First-principles data

compound; symmetry; case; theory; formation energy [eV]
Sr2Ti2Sb2OF2; I4/mmm; neutral Sb monovacancy, Sb-rich; r2SCAN; 2.6
V5Mo4Mn; P4/mmm; neutral vanadium monovacancy, site 2g at 0 0 0.4, V-rich; r2SCAN; 3.2
theta-CuGa2; -; neutral Ga monovacancy, Ga-rich; r2SCAN; 0.9
Mn7C3; Pnma; neutral C monovacancy, site 8d at 0.05 0.03 0.86, C-rich; r2SCAN; 0.5